Calculated properties

HSE06 with spin-orbit coupling predicts that Bi2HgSnF5 (P-1) has a HSE06+SOC band gap of 0.00 eV and a HSE06 topological band gap of 0.00 eV.
r2SCAN gives Ag3In2Li3 (R3m) a formation enthalpy of -0.3 eV/atom.
PBE gives cesium titanium trichloride (CsTiCl3) (P-6m2) a ρ of 3.30 g/cm^3, an E_hull (compound itself excluded from the hull) of 17 meV atom⁻¹ and a cohesive energy per atom of 3.81 eV/atom.
PBEsol gives CCd3NSc3 (P3m1) (wavelength: 633, thickness: 10) a color coordinate b* of -3, a metric chroma (C*) of 3, a planar-surface αs of 36 %, a daylight transmittance at a film thickness of 10 nm of 21 %, a hyperbolic bandwidth of 0.40 eV and a reflectance contrast between polarisations at 633 nm of 2 points.
r2SCAN predicts that Hf6PtAl2 (P-62m) has a ρ of 12.09 g/cm^3, an E_hull (compound itself excluded from the hull) of -7 meV atom⁻¹, a cohesive energy per atom of 6.19 eV/atom and a density of states at the Fermi level of 0.70 per eV per atom.
r2SCAN predicts that BeGeLi2O4 (Pc) has a ρ of 3.55 g/cm^3, an E_hull (compound itself excluded from the hull) of -26 meV atom⁻¹ and a cohesive energy per atom of 5.14 eV/atom.
r2SCAN gives BeCl4CuK (I-4) a V/N of 24 A^3/atom.
PBEsol gives B2 AlPd a net magnetic moment μ of 0.0 μB per atom.
r2SCAN+rVV10 gives In5N3 (P3m1) an intraband plasma frequency maximised over crystal directions of 4.51 eV and a plasma frequency anisotropy (ωp,max − ωp,min) of 3.29 eV.
phonons alone in PBEsol, at 300 K gives Te2Y (P4/nmm) a 300 K mean free path of conduction electrons of 11.1 nm.
r2SCAN gives NaO2Sc (I41/amd) an electron band mass of 0.81 m_0.
PBEsol gives Hf2N4ScZr (P4/mmm) a resistivity of a square wire of width 8 nm at room temperature of 17.1 μΩ-cm.